Simulation summary

With r2SCAN + SOC, we obtain for In1 O6 Rh1 Te1 (space group P-31c) a SOC-induced valence-band spin splitting of 0.00 meV, a linear-in-k valence-band spin-splitting parameter of 0.00 eV Å, a spin-orbit-induced spin splitting in the conduction band of 0.00 meV and a coefficient α of the linear-in-k spin splitting in the conduction band of 0.00 eV Å.
With r2SCAN + SOC, we obtain for NaIn2AcBr6 (space group R3) a SOC-induced valence-band spin splitting of 5 meV, a spin-orbit-induced spin splitting in the conduction band of 56 meV and a coefficient α of the linear-in-k spin splitting in the conduction band of 0.31 eV Å.
Calculations on B2 Ba1 O6 Pt1 (space group R-3) with r2SCAN + SOC yield a SOC-induced valence-band spin splitting of 0.00 meV, a linear-in-k valence-band spin-splitting parameter of 0.00 eV Å, a spin-orbit-induced spin splitting in the conduction band of 0.00 meV and a coefficient α of the linear-in-k spin splitting in the conduction band of 0.00 eV Å.
Calculations on C14H14B2N2NiO8S4 (space group P-1) with r2SCAN + SOC yield a SOC-induced valence-band spin splitting of 0.00 meV, a linear-in-k valence-band spin-splitting parameter of 0.00 eV Å, a spin-orbit-induced spin splitting in the conduction band of 0.00 meV and a coefficient α of the linear-in-k spin splitting in the conduction band of 0.00 eV Å.
Calculations on MgCdTe2 (space group Pmc21) with r2SCAN + SOC yield a SOC-induced valence-band spin splitting of 0.00 meV, a spin-orbit-induced spin splitting in the conduction band of 0.00 meV and a coefficient α of the linear-in-k spin splitting in the conduction band of 0.15 eV Å.
With r2SCAN + SOC, we obtain for Br8 Ge2 K1 Sc1 (space group P-1) a SOC-induced valence-band spin splitting of 0.00 meV, a linear-in-k valence-band spin-splitting parameter of 0.00 eV Å, a spin-orbit-induced spin splitting in the conduction band of 0.00 meV and a coefficient α of the linear-in-k spin splitting in the conduction band of 0.00 eV Å.
With r2SCAN + SOC, we obtain for C12H12N2O8U (space group P-1) a SOC-induced valence-band spin splitting of 0.00 meV, a linear-in-k valence-band spin-splitting parameter of 0.00 eV Å, a spin-orbit-induced spin splitting in the conduction band of 0.00 meV and a coefficient α of the linear-in-k spin splitting in the conduction band of 0.00 eV Å.
With r2SCAN + SOC, we obtain for C31H26N2O4S2 (space group P1) a SOC-induced valence-band spin splitting of 0.00 meV and a spin-orbit-induced spin splitting in the conduction band of 0.00 meV.
With r2SCAN + SOC, we obtain for Ge1 In2 Te6 (space group C2/c) a SOC-induced valence-band spin splitting of 0.00 meV, a linear-in-k valence-band spin-splitting parameter of 0.00 eV Å, a spin-orbit-induced spin splitting in the conduction band of 0.00 meV and a coefficient α of the linear-in-k spin splitting in the conduction band of 0.00 eV Å.
Calculations on Sr7SnN6 (space group Pbcn) with r2SCAN + SOC yield a SOC-induced valence-band spin splitting of 0.00 meV, a linear-in-k valence-band spin-splitting parameter of 0.00 eV Å, a spin-orbit-induced spin splitting in the conduction band of 0.00 meV and a coefficient α of the linear-in-k spin splitting in the conduction band of 0.00 eV Å.
Calculations on As2 O6 Rb2 Sr1 (space group C2/m) with r2SCAN + SOC yield a SOC-induced valence-band spin splitting of 0.00 meV, a linear-in-k valence-band spin-splitting parameter of 0.00 eV Å, a spin-orbit-induced spin splitting in the conduction band of 0.00 meV and a coefficient α of the linear-in-k spin splitting in the conduction band of 0.00 eV Å.
With r2SCAN + SOC, we obtain for Ge1 Sc2 Te4 (space group C2/m) a SOC-induced valence-band spin splitting of 0.00 meV, a linear-in-k valence-band spin-splitting parameter of 0.00 eV Å, a spin-orbit-induced spin splitting in the conduction band of 0.00 meV and a coefficient α of the linear-in-k spin splitting in the conduction band of 0.00 eV Å.
Calculations on Fr3 Pa1 Se4 (space group Cmmm) with r2SCAN + SOC yield a SOC-induced valence-band spin splitting of 0.00 meV, a linear-in-k valence-band spin-splitting parameter of 0.00 eV Å, a spin-orbit-induced spin splitting in the conduction band of 0.00 meV and a coefficient α of the linear-in-k spin splitting in the conduction band of 0.00 eV Å.
With r2SCAN + SOC, we obtain for K5Se3 (space group I4/m) a SOC-induced valence-band spin splitting of 0.00 meV, a linear-in-k valence-band spin-splitting parameter of 0.00 eV Å, a spin-orbit-induced spin splitting in the conduction band of 0.00 meV and a coefficient α of the linear-in-k spin splitting in the conduction band of 0.00 eV Å.
Calculations on C14H14CdN6O3S2 (space group C2/c) with r2SCAN + SOC yield a SOC-induced valence-band spin splitting of 0.00 meV, a linear-in-k valence-band spin-splitting parameter of 0.00 eV Å, a spin-orbit-induced spin splitting in the conduction band of 0.00 meV and a coefficient α of the linear-in-k spin splitting in the conduction band of 0.00 eV Å.
Calculations on C32H36Cl2N4O4Ru (space group P-1) with r2SCAN + SOC yield a SOC-induced valence-band spin splitting of 0.00 meV, a linear-in-k valence-band spin-splitting parameter of 0.00 eV Å, a spin-orbit-induced spin splitting in the conduction band of 0.00 meV and a coefficient α of the linear-in-k spin splitting in the conduction band of 0.00 eV Å.
With r2SCAN + SOC, we obtain for Br6 K1 Rb1 Zr1 (space group P-31c) a SOC-induced valence-band spin splitting of 0.00 meV, a linear-in-k valence-band spin-splitting parameter of 0.00 eV Å, a spin-orbit-induced spin splitting in the conduction band of 0.00 meV and a coefficient α of the linear-in-k spin splitting in the conduction band of 0.00 eV Å.
Calculations on Cu1 In1 Mg2 S4 (space group I-42m) with r2SCAN + SOC yield a SOC-induced valence-band spin splitting of 3 meV, a linear-in-k valence-band spin-splitting parameter of 0.11 eV Å and a spin-orbit-induced spin splitting in the conduction band of 0.00 meV.
With r2SCAN + SOC, we obtain for C10H28Cl4N4O4 (space group P-1) a SOC-induced valence-band spin splitting of 0.00 meV, a linear-in-k valence-band spin-splitting parameter of 0.00 eV Å, a spin-orbit-induced spin splitting in the conduction band of 0.00 meV and a coefficient α of the linear-in-k spin splitting in the conduction band of 0.00 eV Å.
With r2SCAN + SOC, we obtain for Na2SnGeO5 (space group P4/nmm) a SOC-induced valence-band spin splitting of 0.00 meV, a linear-in-k valence-band spin-splitting parameter of 0.00 eV Å, a spin-orbit-induced spin splitting in the conduction band of 0.00 meV and a coefficient α of the linear-in-k spin splitting in the conduction band of 0.00 eV Å.
With r2SCAN + SOC, we obtain for C8H6CdClN3O3S (space group P21) a SOC-induced valence-band spin splitting of 0.00 meV and a spin-orbit-induced spin splitting in the conduction band of 0.00 meV.
Calculations on P1 Pd1 Rb1 S4 (space group I4/mcm) with r2SCAN + SOC yield a SOC-induced valence-band spin splitting of 0.00 meV, a linear-in-k valence-band spin-splitting parameter of 0.00 eV Å, a spin-orbit-induced spin splitting in the conduction band of 0.00 meV and a coefficient α of the linear-in-k spin splitting in the conduction band of 0.00 eV Å.
Calculations on C8H10O4 (space group P-1) with r2SCAN + SOC yield a SOC-induced valence-band spin splitting of 0.00 meV, a linear-in-k valence-band spin-splitting parameter of 0.00 eV Å, a spin-orbit-induced spin splitting in the conduction band of 0.00 meV and a coefficient α of the linear-in-k spin splitting in the conduction band of 0.00 eV Å.
With r2SCAN + SOC, we obtain for Bi2 Ge3 O9 (space group P6_3/m) a SOC-induced valence-band spin splitting of 0.00 meV, a linear-in-k valence-band spin-splitting parameter of 0.00 eV Å, a spin-orbit-induced spin splitting in the conduction band of 0.00 meV and a coefficient α of the linear-in-k spin splitting in the conduction band of 0.00 eV Å.